Computed values

perovskite BaTiO3 with 6 La for Ba and 6 Al for Ti in 8 formula units, one quasi-random cell, stress-free, space group Ama2
functional: r²SCAN+rVV10
remark: not checked against measurements
average distance from Ba to its bonded neighbors: 2.783 angstrom
shortest nearest-neighbour bond length at Ba sites: 2.707 angstrom
ECoN(Ba): 11.8
Δr_max(Ba) from the ideal site: 0.04 angstrom
average distance from La to its bonded neighbors: 2.664 angstrom
shortest nearest-neighbour bond length at La sites: 2.551 angstrom